{"formula": "Rb3LiGe4", "sg": "Pnma", "xc": "DFT-PBEsol", "theoretical band-gap energy [eV]": 0.98}
{"formula": "Co4SiGe3", "sg": "R3", "xc": "SevenNet-l3i5 (machine-learned potential)", "single-crystal elastic constant C44 [GPa]": 45.28, "ν_VRH": 0.348, "polycrystalline P-wave velocity [km s⁻¹]": 5.381, "transverse acoustic velocity v_T in polycrystalline form [km s⁻¹]": 2.596, "θ_D from elastic constants [K]": 378.6}
{"formula": "IrPdSi2", "sg": "Pmc21", "xc": "DFT-PBE", "V/N [Å³ per atom]": 14.8}
{"formula": "Ba2OTe", "sg": "R-3m", "xc": "DFT (LDA)", "theoretical E_g (direct) [eV]": 1.440, "lab value": "Ba2OTe (P4/nmm): optical gap = 3.0 eV (approximate value)"}
{"formula": "VSeTe", "case": "sheet, +1% uniaxial strain along a shortest lattice vector", "xc": "r2SCAN+rVV10", "electron affinity χ [eV]": 5.08}
{"formula": "SrCaHf2O6", "sg": "P4/mmm", "case": "at 3 GPa", "xc": "DFT-PBE", "V/N [Å³ per atom]": 13.9}
{"formula": "Ru2Cu3Al5", "sg": "P4/mmm", "xc": "DFT-PBE", "remark": "without LO-TO splitting", "highest Γ-point phonon frequency [cm-1]": 381}
{"formula": "zircon GdVO4", "case": "-1% biaxial strain parallel to (110)", "xc": "LAK", "magnetization M [μ_B/atom]": 1.17}
{"formula": "Pt6Li6Zn2SnGe", "sg": "Fmm2", "xc": "LDA (VWN)", "N(E) within ~0.4 eV of E_F [states/eV per atom]": 0.393}
{"formula": "In2GaAlO6", "sg": "Cm", "xc": "DFT-PBE", "formation energy [eV atom⁻¹]": -1.82}
{"formula": "ZnCdCu2F8", "sg": "Cccm", "xc": "PBE+U", "theoretical band-gap energy [eV]": 2.74}
{"formula": "LaAlInN3", "sg": "P3m1", "case": "at the lattice parameters of YAlInN3", "xc": "DFT-PBEsol", "theoretical E_g (direct) [eV]": 0.425}